Calculated properties

DFT-PBEsol gives Ca5NbO6 (C2/m) (+2.4% strain applied along the [100] axis) a lattice constant a of 5.861 Å, a lattice constant b of 9.859 Å, a lattice constant c of 5.690 Å, a density of 4.182 g/cm³, a mean distance to the nearest neighbour of 2.275 Å and a shortest distance from Ca to its first shell of neighbours of 2.325 Å.

As measured, unstrained KNbO3 (distorted perovskite, Amm2) has a density of 4.62 g/cm³. As measured, unstrained KNbO3 (tetragonal perovskite, P4mm) has a = 4.002, c = 4.064 Å. DFT-HSE06 gives tetragonal potassium metaniobate (-3% strain applied along the [001] axis) a lattice constant a of 3.975 Å, a lattice constant c of 4.020 Å, a density of 4.705 g/cm³ and a longest distance from O to its first shell of neighbours of 1.993 Å.

DFT-HSE06 predicts that F6SrV (R-3m) ((11-20) plane strained biaxially by +1%) has a lattice constant a of 7.223 Å, a lattice constant c of 6.992 Å, a density of 4.043 g/cm³, a mean distance to the nearest neighbour of 1.930 Å, a shortest distance from F to its first shell of neighbours of 1.803 Å and a longest distance from F to its first shell of neighbours of 1.850 Å.

DFT-r2SCAN predicts that HgMg2O5Zn2 (R3m) (under 12 GPa) has a lattice constant a of 3.167 Å, a lattice constant c of 40.62 Å, a density of 6.495 g/cm³, a mean distance to the nearest neighbour of 1.932 Å, a shortest distance from O to its first shell of neighbours of 1.882 Å and a longest distance from O to its first shell of neighbours of 2.170 Å.

DFT-r2SCAN gives Al3As4Ga2InSb2 (Cm) a lattice constant a of 15.50 Å, a lattice constant b of 4.167 Å, a lattice constant c of 9.956 Å, a density of 4.717 g/cm³, a mean distance to the nearest neighbour of 2.511 Å and a β of the conventional cell of 105.9 °.

DFT-r2SCAN gives Zn2SSe (P-4m2) (+2.4% biaxial strain in the (001) plane) a lattice constant a of 4.004 Å, a lattice constant c of 10.72 Å, a density of 4.673 g/cm³, a mean distance to the nearest neighbour of 2.399 Å, a shortest distance from S to its first shell of neighbours of 2.368 Å and a longest distance from S to its first shell of neighbours of 2.369 Å.

DFT-r2SCAN predicts that CaLaRu2Sn2 (P4mm) ((001) plane strained biaxially by +3%) has a lattice constant a of 4.729 Å, a lattice constant c of 6.855 Å, a density of 6.699 g/cm³, a mean distance to the nearest neighbour of 2.852 Å, a shortest distance from Ru to its first shell of neighbours of 2.726 Å and a longest distance from Ru to its first shell of neighbours of 2.727 Å.

DFT-PBEsol gives Co2RuAl2 (C2/m) a lattice constant a of 4.693 Å, a lattice constant b of 2.700 Å, a lattice constant c of 9.985 Å, a density of 7.257 g/cm³, a mean distance to the nearest neighbour of 2.480 Å and a mean distance from Ru to its 12 nearest neighbours of 2.646 Å.

DFT-r2SCAN predicts that AsNTi2 (R3m) has a lattice constant a of 3.174 Å, a lattice constant c of 17.63 Å, a density of 5.979 g/cm³ and a mean distance to the nearest neighbour of 2.243 Å.

DFT-r2SCAN predicts that AuC2SiTa4 (P-6m2) has a lattice constant a of 3.202 Å, a lattice constant c of 12.86 Å, a density of 14.15 g/cm³ and a mean distance to the nearest neighbour of 2.327 Å.

DFT-PBEsol gives ordered Sn0.5Ge0.2Si0.3 (R3m) a lattice constant a of 4.240 Å, a lattice constant c of 53.17 Å, a density of 4.954 g/cm³, a mean distance to the nearest neighbour of 2.573 Å, a shortest distance from Ge to its first shell of neighbours of 2.554 Å and a longest distance from Ge to its first shell of neighbours of 2.659 Å.

DFT-PBEsol predicts that GeMgTe2 (R-3m) has a lattice constant a of 4.209 Å, a lattice constant c of 20.37 Å, a density of 5.613 g/cm³ and a mean distance to the nearest neighbour of 2.963 Å.

DFT-r2SCAN gives Ag2CdSe4 (I41/a) (at 8 GPa) a lattice constant a of 6.283 Å, a lattice constant c of 14.52 Å, a density of 7.463 g/cm³, a mean distance to the nearest neighbour of 2.514 Å, a shortest distance from Ag to its first shell of neighbours of 2.570 Å and a longest distance from Ag to its first shell of neighbours of 2.609 Å.

DFT-r2SCAN gives Zr2P (P4/nmm) a lattice constant a of 3.847 Å, a lattice constant c of 7.543 Å, a density of 6.348 g/cm³, a mean distance to the nearest neighbour of 2.732 Å and a mean distance from P to its 9 nearest neighbours of 2.802 Å.

DFT-r2SCAN gives Sn5Se3Te2 (C2/m) a lattice constant a of 14.38 Å, a lattice constant b of 4.356 Å, a lattice constant c of 10.72 Å, a density of 6.166 g/cm³, a mean distance to the nearest neighbour of 2.999 Å and a β of the conventional cell of 119.4 °.

DFT-r2SCAN predicts that Li2NaS4Ta (P-42m) has a lattice constant a of 6.084 Å, a lattice constant c of 6.864 Å, a density of 2.261 g/cm³, a mean distance to the nearest neighbour of 2.407 Å, a shortest distance from Li to its first shell of neighbours of 2.516 Å and a longest distance from Li to its first shell of neighbours of 2.516 Å.